With PBE0-D3(BJ), we obtain for the gas-phase reaction Ba(acac)2 → Ba(acac) + acac (acac: acetylacetonato) (remark: not checked against measurements) a bond dissociation enthalpy (BDE) at 298 K of 462.6 kJ mol⁻¹ and a reaction entropy at 298 K and 1 bar of 190 J/(mol K).
With r2SCAN-D4//PBE0-D3(BJ), we obtain for the gas-phase reaction Ga(guan) → Ga + guan (guan: N,N'-diisopropyl-2-dimethylamidoguanidinato) (remark: not checked against measurements) a bond dissociation enthalpy (BDE) at 298 K of 350.4 kJ mol⁻¹.
Calculations on the gas-phase reaction Mg(iBu)Cl → MgCl + iBu with ωB97M-V//PBE0-D3(BJ) (remark: not checked against measurements) yield a bond dissociation enthalpy (BDE) at 298 K of 259.2 kJ mol⁻¹, a ΔG_rxn at 298 K and 1 bar of 210 kJ mol⁻¹, a ΔG_rxn at 500 K and 1 bar of 175 kJ mol⁻¹ and a ΔG_rxn at 700 K and 1 bar of 140 kJ mol⁻¹.
Calculations on the gas-phase reaction PH2F → PH2 + F with ωB97M-V//PBE0-D3(BJ) yield a bond dissociation enthalpy (BDE) at 298 K of 467.7 kJ mol⁻¹, a ΔG_rxn at 298 K and 1 bar of 430 kJ mol⁻¹, a ΔG_rxn at 500 K and 1 bar of 403 kJ mol⁻¹ and a ΔG_rxn at 700 K and 1 bar of 376 kJ mol⁻¹.
Calculations on the gas-phase reaction Ti(NHtBu)(NMe2)3 → Ti(NMe2)3 + NHtBu with r2SCAN-D4//PBE0-D3(BJ) (remark: not checked against measurements) yield a bond dissociation enthalpy (BDE) at 298 K of 352.3 kJ mol⁻¹.
Calculations on the gas-phase reaction MoEt5 → MoEt4 + Et with PBE0-D3(BJ) yield a bond dissociation enthalpy (BDE) at 298 K of 106.6 kJ mol⁻¹ and a reaction entropy at 298 K and 1 bar of 228 J/(mol K).
With r2SCAN-D4//PBE0-D3(BJ), we obtain for the gas-phase reaction Bi(NMe2) → Bi + NMe2 (remark: not checked against measurements; a ground state's spin is unsure) a bond dissociation enthalpy (BDE) at 298 K of 131.8 kJ mol⁻¹.
Calculations on the gas-phase reaction AlH2(iPr) → AlH2 + iPr with r2SCAN-D4//PBE0-D3(BJ) (remark: not checked against measurements) yield a bond dissociation enthalpy (BDE) at 298 K of 265.5 kJ mol⁻¹.
With r2SCAN-D4//PBE0-D3(BJ), we obtain for the gas-phase reaction AlH3(py) → AlH3 + pyridine (py: pyridine) (remark: this method missed its lab check) a bond dissociation enthalpy (BDE) at 298 K of 131.8 kJ mol⁻¹.
Calculations on the gas-phase reaction Ir(C5Me5)(CO)2 → Ir(CO)2 + C5Me5 with CCSD(T)//PBE0-D3(BJ) (remark: not checked against measurements; spin-orbit coupling is treated only roughly) yield a bond dissociation enthalpy (BDE) at 298 K of 403.3 kJ mol⁻¹.
With r2SCAN-D4//PBE0-D3(BJ), we obtain for the gas-phase reaction TiF4(SMe2) → TiF4 + Me2S (remark: not checked against measurements) a bond dissociation enthalpy (BDE) at 298 K of 54.6 kJ mol⁻¹.
Calculations on the gas-phase reaction SiCl3(OiPr) → SiCl2(OiPr) + Cl with r2SCAN-D4//PBE0-D3(BJ) yield a bond dissociation enthalpy (BDE) at 298 K of 456.4 kJ mol⁻¹.